Simulation summary

Calculations on the gas-phase ligand exchange RuCp2 + Al(CH3)3 → Ru(CH3)Cp + Al(CH3)2Cp with ωB97M-V//ωB97X-D3(BJ) (remark: not checked against measurements) yield a reaction enthalpy at 298 K of 299.5 kJ/mol, a Gibbs energy of reaction at 100 °C and 1 bar of 279.6 kJ/mol, a Gibbs energy of reaction at 200 °C and 1 bar of 274.3 kJ/mol, a Gibbs energy of reaction at 300 °C and 1 bar of 268.9 kJ/mol and a Gibbs energy of reaction at 400 °C and 1 bar of 263.5 kJ/mol.
Calculations on the gas-phase DEA reaction SbOCl3 + e⁻ → SbOCl2 + Cl⁻ with ωB97M-V//ωB97X-D3(BJ) (remark: not checked against measurements) yield a thermochemical threshold energy at 0 K of -1.01 eV.
With HSE06 on r²SCAN geometries, we obtain for a Ga atom (neighbours O at 1.84, 1.84 and 2.02 Å; nearest metal Zn at 2.78 Å; 2.04 Å from the defect) with the most spin in its sphere at an O vacancy (charge +1; the missing O was bonded to 1 In, 1 Ga and 2 Zn; nearest metals Zn at 1.9 Å, Ga at 2.0 Å, In at 2.5 Å, Zn at 2.9 Å and Ga at 3.7 Å) in amorphous InGaZnO4 quenched at 3 K/ps (remark: not checked against measurements; a learned potential made the glass; this method's Ga and In couplings were 30 to 70% too small in two measured radicals; the isotropic part lacks core polarization; this form is never the stable one in HSE06) an isotropic ⁶⁹Ga hyperfine coupling of 3172 MHz, a principal ⁶⁹Ga hyperfine value (smallest in size) of 3093 MHz, a principal ⁶⁹Ga hyperfine value (middle in size) of 3095 MHz and a principal ⁶⁹Ga hyperfine value (largest in size) of 3327 MHz.
With LAK + Landauer transport, we obtain for Si solute at the (11-21)[1-100] STGB in hcp Ru (substitutional at Ru site, 4.77 solute atoms/nm²) (remark: the same calculation in r2SCAN missed its lab check on pure metals' clean boundaries; the solute changed the boundary's structure; may not be converged) a specific resistance added to the clean boundary's of 0.3 fΩ m², a specific resistance of 0.698 fΩ m², a mean electron reflection probability of 52.4 % and a Landauer conductance per area of 0.7505 ×10¹⁵ S/m².
With r²SCAN-D4//ωB97X-D3(BJ), we obtain for an intermediate of the gas-phase ligand exchange TaBr5 + Al(CH3)3 → Ta(CH3)Br4 + Al(CH3)2Br (singlet, with both the old and the new bonds) (remark: not checked against measurements) an enthalpy at 298 K relative to the separated reactants of -66.6 kJ/mol.
Calculations on an unsupported 8-cation-layer slab model of the (0001) surface of α-Al2O3 (corundum, R-3c) (1 adsorbed HF per face per 20 Å² surface unit cell, indices based on a 4.8 × 4.8 × 13.0 Å unit cell) with r²SCAN+rVV10 (remark: not checked against measurements) yield a surface stress along the cell's 4.75 Å edge (positive if tensile) of -3.10 N/m, a surface stress perpendicular to the cell's 4.75 Å edge (positive if tensile) of -2.00 N/m and a magnitude of the shear surface stress along the cell's 4.75 Å edge of 0.43 N/m.
Calculations on the gas-phase ion-pair formation e⁻ + SiMeF3 → SiF3⁻ + CH3⁺ + e⁻ with ωB97M-V//ωB97X-D3(BJ) (remark: not checked against measurements) yield a thermochemical threshold energy at 0 K of 11.63 eV.
With r²SCAN-D4//ωB97X-D3(BJ), we obtain for the gas-phase dissociation MoHCl3 → MoHCl2 + Cl (remark: not checked against measurements) a bond dissociation energy at 0 K of 4.06 eV.
With RPBE ΔSCF on r²SCAN+rVV10 geometries, we obtain for an F atom (bonded to Mo, and to Al of the surface; F-Mo 2.26 Å, F-surface Al 1.81 Å; one of 2 alike) of intact adsorbed MoF6 on pristine RuAl (110) facet (adsorbate coverage of 1.00 per nm²) (remark: not checked against measurements; partly dissociated, with a bond stretched by over 18%; at best metastable, as a reacted form is lower) a core-level F 1s binding-energy shift (relative to F bonded to Mo in gaseous MoF6, after adding the adsorbate-free surface's work function) of -4.16 eV.
Calculations on the gas-phase reaction GeF(OH)3 → Ge(OH)3 + F with a collision-limit estimate on CCSD(T)//PBE0-D3(BJ) (remark: not checked against measurements) yield a log10 of an upper bound on the high-pressure rate constant in s⁻¹ (200 °C) of -42.9, a log10 of an upper bound on the high-pressure rate constant in s⁻¹ (300 °C) of -32.4 and a log10 of an upper bound on the high-pressure rate constant in s⁻¹ (400 °C) of -25.1.
With r²SCAN+rVV10, we obtain for one NH3 molecule in methylated silica glass (SiCOH) with three Si atoms for every two methyl groups (simulation cell Si27C18O45H54) (at the minimum-energy site of one simulation cell, centre 2.44 Å from the closest atom of the guest-free glass, closest contact H···H = 2.39 Å) (remark: not checked against measurements; the glass is a bond-switching model) a solution energy (from the free gas, negative if bound) of -0.36 eV and a zero-point correction to the solution energy of 0.06 eV.
With rev-vdW-DF2, we obtain for the surface-bound B atom on the Si-terminated CoSi2(111) slab (B at 2.0 at./nm², strongest binding site) a largest displacement of a host atom of 0.27 Å and a strain energy of the host lattice of 0.65 eV.